Task: estimate the DFT (PBEsol) result for the (100) facet of tetragonal LaSi₂TaO₈ in I4̄m2 (film thickness 3.4 Å).
Answer: electron affinity 4.95 eV

Experiment gives NaCl (rock salt, Fm-3m) an electron affinity of 0.5 eV (single crystal, from lowering of Na work function at Na colloids in NaCl, photoconductivity versus photoemission threshold).
Task: estimate the HSE06 hybrid DFT result for the (110) facet of rock-salt NaCl in Fm3̄m (film thickness 11.9 Å).
Answer: electron affinity 1.59 eV

As measured, SiO2 (phase not stated) has an electron affinity of 0.9 eV.
Task: estimate the DFT (PBEsol) result for the (001) facet of stishovite (silicon(IV) oxide) (film thickness 12.1 Å).
Answer: electron affinity 4.17 eV

Q: What does r2SCAN meta-GGA give for a sheet of WSSe (remark: doubtful)?
A: The electron affinity is 4.18 eV.

Q: What does DFT (PBE) give for the (112̄0) facet of rhombohedral K₄ZnP₂ in R3̄m (film thickness 14.1 Å)?
A: The electron affinity is 2.31 eV.

Q: What does r2SCAN meta-GGA give for the (010) facet of monoclinic Al₆P₂As₃Sb in Cm (film thickness 12.1 Å)?
A: The electron affinity is 3.73 eV.

Task: estimate the DFT (PBE) result for a neutral missing Se atom in a sheet of Sb₂SeTe₂ (35-atom host supercell) (remark: doubtful).
Answer: electron affinity 4.37 eV

Q: What does DFT (PBE) give for a nanosheet of Al₃Se₂S?
A: The electron affinity is 3.93 eV.